{"formula": "TiMoSi2", "sg": "Pmn21", "case": "(100) surface, 3.9 Å film", "xc": "GGA-PBEsol", "theoretical band gap [eV]": 0.00}
{"formula": "Ni3PdPt2Si3", "sg": "No. 38", "xc": "GGA-PBE", "density of states within about 0.4 eV of the Fermi level [states/eV per atom]": 0.271, "energy of mixing from Pd4Pt2Si3 and Ni4Pt2Si3 in the Amm2 structure [meV/atom]": 50.85}
{"formula": "t-zirconium oxide", "experimental value": "ZrO2 (phase not stated): formation enthalpy = -258.2 kcal/mol (298 K)", "xc": "MACE-MPA-0 (machine-learned potential)", "energy of formation [eV/atom]": -3.49}
{"formula": "B2 ScAg(110) surface", "case": "slab thickness = 4.8 Å", "xc": "MACE-MPA-0 (machine-learned potential)", "surface energy [J/m2]": 1.04}
{"formula": "tin(IV) sulfide", "case": "neutral sulfur vacancy in a sheet, 36-atom host supercell, Sn-rich regime", "xc": "GGA-PBE", "remark": "doubtful: it includes the strain energy of another functional's geometry", "defect formation energy [eV]": 1.01}
{"formula": "PbBi2Te4", "case": "free-standing 2D crystal", "xc": "GGA-PBE", "electron affinity [eV]": 4.44}
{"formula": "Ba2HfTaO6", "sg": "No. 123", "case": "nitrogen substitutional on oxygen (next to 2 Ta), 16.7% N doping", "xc": "GGA-PBEsol", "density of states within about 0.4 eV of the Fermi level [states/eV per atom]": 0.000}
{"formula": "BiSbTe3", "sg": "No. 160", "case": "free-standing 2D crystal, 2-layer slab", "xc": "optB86b-vdW", "remark": "doubtful", "ionization energy [eV]": 5.15}
{"formula": "ThCr2Si2-type BaRh2As2", "sg": "No. 139", "xc": "r²SCAN", "density of states within about 0.2 eV of the Fermi level [states/eV per atom]": 0.671}
{"formula": "InGaP2(11-20) surface", "sg": "No. 156", "case": "slab thickness = 8.1 Å", "xc": "PET-OMat-S (machine-learned potential)", "surface energy [J/m2]": 0.52}
{"formula": "Zn5SeTe4(11-20) surface", "sg": "No. 160", "case": "slab thickness = 6.4 Å", "xc": "GGA-PBE", "ionization energy [eV]": 5.33}
{"formula": "Fe3CoPdNi(010) surface", "sg": "No. 8", "case": "slab thickness = 7.2 Å", "xc": "r²SCAN", "net moment [μB/atom]": 1.96}
{"formula": "PdNiGe2(010) surface", "sg": "No. 26", "case": "slab thickness = 6.0 Å", "xc": "GGA-PBEsol", "density of states within about 0.2 eV of the Fermi level [states/eV per atom]": 0.512}
{"formula": "TiMoWNiGe8", "sg": "No. 6", "xc": "vdW-DF", "theoretical band gap [eV]": 0.00}
{"formula": "H4FeMnO4", "sg": "No. 10", "case": "gallium substitutional on manganese, substitution level 1/4", "xc": "rVV10", "remark": "not the ground state", "lattice constant a [Å]": 4.588, "lattice constant b [Å]": 3.295, "lattice constant c [Å]": 5.740, "mean distance from the doped site to its 6 nearest neighbours [Å]": 2.037, "change in volume per atom [%]": -1.050}
{"formula": "InGaPAs", "sg": "No. 24", "case": "neutral arsenic vacancy, 32-atom supercell, elemental reference states", "xc": "PET-OMat-S (machine-learned potential)", "defect formation energy [eV]": 2.38}